rev-vdW-DF2 predicts that ring-closed C(C(C)(CH₂))CCHC(CH₃)(O)CHCH adsorbed on ruthenium (101̄1) (remark: this method missed its lab check) has a formation energy (against CH4(g), H2O(g) and H2(g)) of 8.11 eV. HISS predicts that a peroxide center from intrinsic hole trapping (q = +2) in amorphous indium-gallium-zinc oxide with a metal atom ratio of 3:2:1 (on atoms within a few Å of an O site at the top of the valence band, originally bonded to Ga at 1.96 Å, Zn at 1.97 Å, Zn at 2.04 Å, In at 2.32 Å, Fermi level at the conduction band minimum, against the perfect film) (remark: a learned potential made the glass; not checked against measurements, and a related check on crystals missed; one site in one model) has a formation energy (charge +2) of 3.62 eV. optB88-vdW//rev-vdW-DF2 gives CF3 adsorbed on Cu(111) (remark: the same calculation in rev-vdW-DF2 missed its lab check) a formation energy (against HF(g), CH4(g) and H2(g)) of 2.64 eV. DD-PBE0 predicts that an O₂ molecule at an interstitial site in amorphous InGaZnO with an In:Ga:Zn ratio of 3:1:2 (at a site beside a void where it rests at charge 0 as a triplet O2 molecule, with O bonded to Zn at 2.48 Å, and O bonded to In at 2.46 Å, Fermi level at the conduction band minimum, against O2 gas) (remark: a learned potential made the glass; not checked against measurements, and a related check on crystals missed; without dispersion; one site in one model) has a formation energy (charge 0) of 1.88 eV, a formation energy (charge -1) of 0.71 eV and a formation energy (charge -2) of -0.20 eV. DD-PBE0 predicts that substitutional Cl on the O site in amorphous In-Ga-O (In:Ga = 1:1) (site-averaged, EF at the CBM, relative to ½Cl₂ and ½O₂) (remark: a learned potential made the glass; not checked against measurements) has a formation energy (charge +1) of 2.52 eV. optB88-vdW//rev-vdW-DF2 gives Co(CH2CHCH) adsorbed on Al/Co-terminated CoAl(110) (remark: the same calculation in rev-vdW-DF2 missed its lab check) a formation energy (against Co(s), CH4(g) and H2(g)) of 3.69 eV. optB88-vdW//rev-vdW-DF2 gives P2 adsorbed on the Rh(211) surface (remark: the same calculation in rev-vdW-DF2 missed its lab check; a pose with a barely broken bond is lower; some starts fell apart, so it may be short-lived) a formation energy (against PH3(g) and H2(g)) of -4.10 eV. DD-PBE0 gives a N₂ molecule at an interstitial site in amorphous InGaZnO with an In:Ga:Zn ratio of 4:2:3 (averaged over sites bordering voids, Fermi level at the bottom of the conduction band, N₂ gas as reference) (remark: a learned potential made the glass; not checked against measurements; without dispersion) a formation energy (charge 0) of 1.69 eV. RPBE//rev-vdW-DF2 predicts that CHCCH on N-terminated ε-TaN(101̄1) (remark: the same calculation in rev-vdW-DF2 missed its lab check) has a formation energy (against CH4(g) and H2(g)) of 3.64 eV. HSE06 (relaxed in HSE06) predicts that N_O in amorphous In-Ga-Zn-O (In:Ga:Zn = 1:3:2) (on a threefold O site with Ga (1.82, 1.88 Å) and Zn (1.94 Å) neighbors in the defect-free host, Fermi energy at the conduction band edge, with respect to ½N₂ and ½O₂) (remark: a learned potential made the glass; not checked against measurements, and a related check on crystals missed; one site in one model) has a formation energy (charge +1) of 5.98 eV, a formation energy (charge 0) of 4.65 eV and a formation energy (charge -1) of 3.56 eV. DFT-r2SCAN predicts that interstitial H near the interface of amorphous SiO2 on amorphous InGaZnO4 (6.0 Å into the amorphous SiO2 from interface 2, bonded to 1 O at charge +1, bonded to 1 Si at charge -1, Fermi level at the VBM of amorphous InGaZnO4, against H2 molecules) (remark: one site in one model; not checked against measurements) has a formation energy (charge 0) of 2.28 eV. RPBE//rev-vdW-DF2 gives cyclic CCHCHCHCHCH adsorbed on the Ni(111) surface (remark: the same calculation in rev-vdW-DF2 missed its lab check) a formation energy (against CH4(g) and H2(g)) of 8.20 eV. optB88-vdW//rev-vdW-DF2 gives acac adsorbed on Ni/Si-terminated NiSi(010) (axes b < a < c) (acac: acetylacetonate) (remark: the same calculation in rev-vdW-DF2 missed its lab check) a formation energy (against CH4(g), H2O(g) and H2(g)) of 2.39 eV. optB88-vdW//rev-vdW-DF2 predicts that SiN(CH₃)₂ adspecies on the Si termination of NbSi₂(101̄2) (remark: the same calculation in rev-vdW-DF2 missed its lab check) has a formation energy (against CH4(g), NH3(g), SiH4(g) and H2(g)) of 0.49 eV. HSE06 (relaxed in HSE06) gives substitutional N at the O site in amorphous InGaZnO₄ (at an O site originally bonded to Ga at 1.88 Å, Zn at 2.06 Å, Ga at 2.15 Å, In at 2.18 Å, Fermi level at the conduction band minimum, against ½N2 and ½O2) (remark: a learned potential made the glass; not checked against measurements, and a related check on crystals missed; one site in one model; may include the glass's own relaxation) a formation energy (charge 0) of 4.58 eV and a formation energy (charge -1) of 3.54 eV. rev-vdW-DF2 predicts that CH₂NCH₂ adsorbed on the Ir(111) surface (remark: this method missed its lab check) has a formation energy (against CH4(g), NH3(g) and H2(g)) of 1.81 eV.